formula & symmetry & case & theory & remark & result \\
\hline
dissociation of adsorbed CH$_{3}$OH into adsorbed CH$_{3}$O and H on CO-precovered Mo(110) (7.1 CO per nm²) & - & simulation cell of 1.12 nm² in the surface plane & optB88-vdW//rev-vdW-DF2 & not checked against measurements & surface reaction energy ΔE, each adsorbate in its own cell -1.09 eV \\
hexagonal molybdenum phosphide (MoP) & P-6m2 & suspended (0001)-oriented film, 1.11 nm in thickness,, ordered array of 5.5 chlorine adatoms per nm² on the upper face of 7 atomic layers ending in molybdenum on both sides & RPBE on rescaled r2SCAN geometries & this method missed its lab check on elements' work functions & (Φ$_{top}$ + Φ$_{bottom}$)/2 4.12 eV \\
monoclinic HfO$_{2}$ & - & magnesium atom occupying a hafnium lattice site (Mg$_\text{Hf}$), charge state +1, 1 unpaired electron & r2SCAN & - & distance between Mg and its 7th closest O neighbour 2.40 Å \\
Si-O bond-breaking step in wet etching of Ti silicate by aqueous OH⁻ (cluster model SiF$_{3}$-OTi(OH)$_{3}$) & - & associative pathway, 3 additional explicit waters, etchant concentration 1 mol/L & r2SCAN-D4/SMD//B3LYP-D4 & this method missed its lab check; includes the metal's uptake of water; the metal may hold too few waters; forms with a further bridge, which can be much lower, were left out & Gibbs energy change ΔG for forming the prereaction complex from the separated reactants at 25 °C -47.8 kJ/mol; first transition-state free energy with respect to infinitely separated reactants (silicon–oxygen bond formation and hydrogen transfer, 25 °C) -33.0 kJ/mol; free energy of intermediate 1 (adduct) at 25 °C with respect to the separated reactants -70.0 kJ/mol; ΔG$_{TS2}$ relative to the free reactants (Si-O bond forming, T = 25 °C) -36.8 kJ/mol; ΔG(separated reactants → adduct Int2) at 25 °C -42.5 kJ/mol; ΔG(INT3, adduct) vs. separated reactants at 25 °C -43.5 kJ/mol \\
substitutional N on the O site in amorphous In-Ga-O (In:Ga = 1:5) & - & O site originally coordinated by two Ga at 1.86 and 1.89 Å and one In at 2.08 Å & HSE06 (relaxed in HSE06) & a learned potential made the glass; not checked against measurements, and a related check on crystals missed; one site in one model; includes a lasting rearrangement of the glass & effective U of the defect 1.11 eV \\
the aqueous reaction Si(OH)(CH3)2(OSi(OH)3) + H2O2 → Si(OH)(CH3)2(OOH) + Si(OH)4 & - & undissociated molecules at 1 mol/L in pure water, no explicit solvent & PBE0-D3(BJ)/SMD//B3LYP-D4 & checked against only a few measurements & reaction free energy at 25 °C 20.9 kJ/mol \\
baddeleyite (ZrO$_{2}$) & - & silver atom occupying a zirconium lattice site (Ag$_\text{Zr}$), spin magnetic moments of 0 and 1 μB in charge states +1 and 0, respectively & HISS & the same atoms are lower as another defect; the spin is unsure; one charge is never the lowest (negative U) & mass-weighted atomic displacement between the relaxed +1 and 0 charge states 4.24 amu^½ Å; peak atomic displacement for the +1/0 charge-state pair 0.72 Å \\
CHCN* → CH* + CN* on Al-terminated NiAl(100) & - & - & harmonic transition-state theory on RPBE//rev-vdW-DF2 & - & log10(k$_{f}$/s⁻¹) at 200 °C -5.0; log10(k$_{f}$/s⁻¹) at 300 °C -1.8; log10(k$_{f}$/s⁻¹) at 400 °C 0.4; log10 k$_{b}$ (s⁻¹ per site, unit coverages) at 300 °C 0.3 \\
the reaction SiH3OC(CH3)(CHC(CH3)(O))* → SiH2OC(CH3)(CHC(CH3)(O))* + H* on Rh(100) & - & - & RPBE//rev-vdW-DF2 & it probably has a faster way to split; no saddle, as the path falls straight to the products; a reactant or product has no intact minimum; further bonds break past the saddle & highest energy on the proposed pathway, relative to the vapour-phase reactant 0.18 eV \\
amorphous indium zinc oxide with an atomic In:Zn ratio of 1:2 & - & Zn atom (bonded to 4 O; 2.88 Å from the defect) at interstitial H (charge +1; as a hydroxyl; nearest metals Zn at 2.4 Å, Zn at 2.4 Å, Zn at 2.5 Å, Zn at 2.6 Å and In at 2.6 Å) & HSE06 on r2SCAN geometries & such values missed their lab check; a learned potential made the glass & QCC C_Q for Zn-67 26.8 MHz \\
amorphous indium zinc oxide with an atomic In:Zn ratio of 1:1 & - & Zn atom (bonded to 4 O at 1.90 to 2.03 Å) (the lower in coupling of 2 such), defect-free, melt-quenched sample 5 & LAK on r2SCAN geometries & such values missed their lab check; a learned potential made the glass & QCC C_Q for Zn-67 18.7 MHz \\
the product complex of the gas-phase ligand exchange Mo(CH2CHCH2)Cp(CO)2 + SiH2I2 → MoCpI(CO)2 + SiH2ICH2CHCH2 & - & singlet & PW6B95-D3(BJ)//ωB97X-D3(BJ) & not checked against measurements & enthalpy minus the summed enthalpies of the isolated reactants, all at 298 K -20.8 kJ/mol \\
equilibrium [B(OH)$_{4}$]⁻ + C$_{6}$H$_{8}$O$_{7}$ ⇌ [B(C$_{6}$H$_{5}$O$_{7}$)(OH)]⁻ + 3 H$_{2}$O in aqueous solution & - & ligand, in any protonation state: citrate & LC-ωPBE-D3(BJ)/SMD//B3LYP-D4 with no outer waters & not checked against measurements, and ωB97M-V/SMD's mean absolute error on binding constants is 9.3 log units & log10(K$_{eq}$) at T = 25 °C 17.0 \\
amorphous indium gallium oxide with an atomic In:Ga ratio of 3:1 & - & In atom (bonded to 6 O; to 7 O without the defect; 2.60 Å from the defect) at interstitial H (charge -1; as a hydroxyl; nearest metals In at 2.5 Å, In at 2.5 Å, In at 2.6 Å, In at 2.8 Å and In at 3.2 Å) & r2SCAN & such values missed their lab check, which had only other elements; a learned potential made the glass; metals trap two of the electrons, and in HSE06 such forms are almost never as stable as charge +1; includes a lasting rearrangement of the glass & ¹¹⁵In quadrupole coupling C_Q (eQV_zz/h) 150 MHz; quadrupole asymmetry parameter η 0.76 \\
periclase (MgO) & - & nitrogen atom occupying an oxygen lattice site adjacent to a nitrogen atom occupying an oxygen lattice site (N$_\text{O}$–N$_\text{O}$), ground-state structure at each charge state q & HSE06 & the supercell may bias an open shell's anisotropy; not checked against measurements & (dE_f/dε_∥)_min over orientations, (001) biaxial strain, tension positive, q = -1, E$_{F}$ = E$_{VBM}$ -110 meV/%; biaxial strain coefficient of the defect formation energy ((001) plane, tensile positive), highest value over all orientations, charge state -1, Fermi energy at the valence-band edge -82 meV/%; rate of change of the formation energy with uniaxial-stress tensile strain along [110], q = -1, Fermi energy at the valence band edge, lowest value over orientations -84 meV/%; strain coefficient of the formation energy (tension positive) for uniaxial loading along [110] with free lateral relaxation, most positive over orientations, charge -1, Fermi level at E$_{V}$ 6 meV/% \\
Si–N bond cleavage in the silicon oxynitride cluster model Si(OSiH$_{3}$)$_{2}$(NH$_{2}$)-NHSiH$_{3}$ by H$_{2}$PO$_{4}$⁻ in aqueous solution & - & associative pathway, 3 additional explicit waters, etchant concentration 1 mol/L & ωB97M-V/C-PCM//B3LYP-D4 & this method missed its lab check & Gibbs energy change ΔG for forming the prereaction complex from the separated reactants at 25 °C 17.7 kJ/mol; free energy of intermediate 1 (adduct) at 25 °C with respect to the separated reactants -8.8 kJ/mol; ΔG(separated reactants → TS2) at 25 °C (H transfer) 25.1 kJ/mol; ΔG(separated reactants → adduct Int2) at 25 °C 20.6 kJ/mol; free energy at 25 °C of the third activated complex (cleavage of the Si-N bond) with the separated reactants taken as zero 37.7 kJ/mol; free energy of the product complex with respect to the isolated reactants at 25 °C -45.1 kJ/mol \\
α-cristobalite SiO2(101) with 4.9 single silanols per nm² & - & band of the O-H stretch of hydrogen-bonded OH bonded to Ru and Si (one mode per cell) at the reacting site after the step O-Ru(C5H5)(CO)2* + H2O → O-Ru(OH)(CO)2* + CpH (earlier: RuCpEt(CO)2 binds at O-H and loses Et as C2H6), 1.6 nm² cell & r2SCAN+rVV10 & the product may have lower forms & mean bond distance of the stretching bonds 0.974 Å; axial component of the bond's Cartesian interatomic force constant 43.9 eV/Å²; H···O hydrogen-bond length 2.04 Å \\
initially bare GaN(10-10), after adsorbing 12.2 H per nm² & - & reaction H(g) → H(surface), 0.99 nm² cell & RPBE//r2SCAN+rVV10 & not checked against measurements & avg. reaction energy, zero to current coverage -3.05 eV \\
monoclinic HfO$_{2}$(001)/amorphous SiO$_{2}$ stack & - & Si atom (bonded to 3 O at 1.62 to 1.63 Å and 1 Si at 2.60 Å; 1.3 Å from the defect's centre; 3.5 Å into the amorphous SiO2 from the interface) at an O vacancy (charge 0; 3.4 Å into the amorphous SiO2 from the interface) in a stack & r2SCAN ΔSCF on HSE06 geometries & atoms' shifts narrowly missed their lab check; one small model of the interface; the frozen core made Si's shifts 12% too large in test molecules & E$_{B}$(Si 2p, with defect) − E$_{B}$(Si 2p, same atom without defect) -0.67 eV \\
bare cubic TaN(100), distorted & - & N atom (bonded to 2 C and Zr, and to Ta of the surface; N-C 1.47 Å, N-Zr 2.40 Å, N-surface Ta 2.31 Å; one of 2 alike) of intact adsorbed ZrCp(NMe2)3, coverage 0.65 per nm² & RPBE ΔSCF on r2SCAN+rVV10 geometries & its lab check passed, but had no case like this; the thin slab distorts; the surface is metastable, as it has a lower form; the slab is probably too thin, so it may be 0.4 eV off & N 1s core-level binding energy (CLBE, Fermi-level reference, aligned to one measured peak) 399.05 eV; N 1s relative binding energy (substrate line set to zero) 0.60 eV \\
pre-reaction complex of the gas-phase ligand exchange SiH$_{2}$(CH$_{3}$)$_{2}$ + AlH$_{3}$ → SiH$_{3}$CH$_{3}$ + AlH$_{2}$(CH$_{3}$) & - & multiplicity: singlet & ωB97X-D3(BJ) & - & ΔS(298 K, 1 bar) relative to separated reactants -120.7 J/(mol K); Si–Al bond length (additional bond between the reactants) 3.03 Å; Mayer bond index of the additional Si–Al bond joining the two reactants 0.16; H–Al bond length (additional bond between the reactants) 1.88 Å; Mayer bond index of the additional H–Al bond joining the two reactants 0.22; Hirshfeld partial charge summed over the first reactant's atoms 0.18 e \\
La substituting for Zr paired with an O vacancy at the 180° domain wall on (100) in polar orthorhombic (Pca2₁) ZrO$_{2}$ & - & tetragonal pattern inverted, polar layers in register, defect in charge state +1 at (0, 0, 0) and (-0.25, -0.25, 0.25) (non-polar parent cell), 3-fold O site, wall coverage 1 per 51 Å² & PBEsol on r2SCAN+rVV10 geometries & not checked against measurements; uncorrected for its images' field, which can attract the wall & absolute energy difference between the two domains 0.004 eV \\
cubic W & Im-3m & randomly distributed substitutional Ge on W sites, concentration of 12.0 per 100 host sites, no thermal vibrations, isotropic average & PBEsol + Kubo-Greenwood & spin-orbit coupling, which is left out, would probably raise it & residual resistivity ρ$_{0}$ 120 μΩ cm; specific residual resistivity of the defects ρ$_{0}$/c 10 μΩ cm per % of sites \\
galena (PbS) & - & arsenic atom occupying a lead lattice site (As$_\text{Pb}$) & HSE06 & this method missed its lab check & highest stable charge state 1 e; lowest stable charge state 0.00 e \\
Ruddlesden-Popper Sr4Ti3O10 with 2 Zr for Ti in 2 formula units & - & lowest arrangement found, stress-free, space group P21/c, the ideal Ruddlesden-Popper cell's axes a ≤ b, single domain at 0 K and fixed strain & LDA & the same calculation in r2SCAN+rVV10 missed its lab check; the Ruddlesden-Popper cell can't hold tilts that may lower it; functionals disagree over twofold along one direction & smallest principal static dielectric constant ε$_{s}$,min 26.6; intermediate principal static dielectric constant 127; static dielectric constant κ along the highest-permittivity principal axis 129 \\
the reaction RhCl(CO)2* + H* → Rh(CO)2* + HCl* on Si-terminated MnP-type RhSi(011) (axes b < a < c) precovered with 12.6 H per nm² & - & 1.58 nm² cell & rev-vdW-DF2 & - & Rh-Cl separation at the saddle point for the dissociating bond 3.61 Å; transition-state Cl–H distance for the bond being formed 1.59 Å; absolute value of the transition-state imaginary frequency, frozen slab 392 1/cm; net Bader charge on the adsorbate in the activated complex -0.41 e; ZPE correction to E$_{a}$,fwd -0.10 eV \\
hydroxylated (0001) surface of α-Al$_{2}$O$_{3}$ with a bridging OH density of 15.3 nm⁻² & - & Ti atom (bonded to 4 O, and to O of the surface) of intact adsorbed Ti(OMe)4, surface coverage 0.73 nm⁻² & r2SCAN on r2SCAN+rVV10 geometries & less sure, as electrons probably drifted into a level that the hole pulls down & Bader atomic charge q(Ti) in the core-hole final state, hole charge counted 2.02 e; Bader electron gain ΔN of the adsorbate in response to core ionization (overestimates the transferred charge) 0.30 \\
single O vacancy near where Al$_{2}$O$_{3}$ meets the Ga-terminated (001) face of GaSb & - & 0.2 Å into the amorphous Al2O3 from interface 1, the upper cation-terminated (001) face of GaSb against Al2O3, total charge +1, reaction: H in the O vacancy → the vacancy + H on a nearby anion & r2SCAN + transition-state theory with a kT/h prefactor & one path at one site in one model; the products have a lower arrangement; not checked against measurements & common logarithm of the zero-point-corrected back-reaction rate in s⁻¹ at 125 °C 7.5; common logarithm of the zero-point-corrected back-reaction rate in s⁻¹ at 400 °C 9.9 \\
ZnO:Cd (P6₃mc) with [Cd] = 5.9×10²⁰ cm⁻³ (1.39% of Zn sites) & - & without spin-orbit coupling, periodic arrangement of neutral dopant atoms, undoped bulk r2SCAN cell dimensions & LAK on r2SCAN geometries & the same calculation in HSE06 missed its lab check & theoretical doped-minus-undoped band gap difference using the host-like band edges -0.023 eV \\
β-Si$_{3}$N$_{4}$ & - & aluminum atom occupying a silicon lattice site adjacent to hydrogen at an interstitial site (Al$_\text{Si}$–H$_\text{i}$), spin magnetic moments of 1 and 0 μB in charge states -1 and -2, respectively & DD-r2SCAN & one charge is never the lowest (negative U); it has rearranged away from the named sites; the pair isn't bound at some charges; such values missed their lab check & Franck–Condon shift d$_{FC}$ in charge state -1, from the geometry of charge state -2 2.26 eV; Franck–Condon shift d$_{FC}$ in charge state -2, from the geometry of charge state -1 1.73 eV \\
clean Ag(111) & - & ordered monolayer of the sulfonic acid C6H6O3S (R-SO3H → RSO3* + ½ H2, R = phenyl), molecular coverage 4.63 nm⁻², 2 per periodic cell & optB88-vdW on rev-vdW-DF2 geometries & not checked against measurements & ΔE$_{rxn}$ per molecule (vs uncoated surface + gas, negative if favourable) -1.49 eV \\
bare hexagonal La2O3(0001) & - & Si atom (in C3H9Si; bonded to 3 C, and to O of the surface) of reacted SiHMe3 (split into C3H9Si (on O) and H (on La)), coverage 0.83 per nm² & r2SCAN ΔSCF on r2SCAN+rVV10 geometries & not checked against measurements; other products may be lower & initial-state part of the Si 2p3/2 shift (relative to Si bonded to H and 3 C in gaseous SiHMe3) 0.58 eV \\